Calculated properties

I6LaLi3 (space group C2, No. 5) by HSE06 hybrid DFT -> computed band gap 4.06 eV
Mg3Ni4O8 (space group R-3m) by r²SCAN+U -> volume 9.6 Å³/atom
Ruddlesden–Popper NaO4PrTi by r2SCAN meta-GGA -> density 5.03 g/cm³, energy above competing phases -6 meV/atom
Zr3Cr4Ge4 (space group I4/mmm) by DFT (PBEsol) -> density 7.38 g/cm³, states at Fermi level 0.57 per eV per atom
HgLiTe2Tl (space group I-4m2, No. 119) by r2SCAN meta-GGA -> formation energy -0.53 eV/atom
Li6LuP3 (space group P-3m1, No. 164) by r2SCAN meta-GGA -> shear modulus 36.1 GPa, Young's modulus 74 GPa
BaBr4Ra (space group P4/mmm, No. 123) by r²SCAN+rVV10 -> magnetic moment 0.00 μB/atom
Y2Co9Ni8 (space group R-3m) by r2SCAN meta-GGA -> formation energy -0.14 eV/atom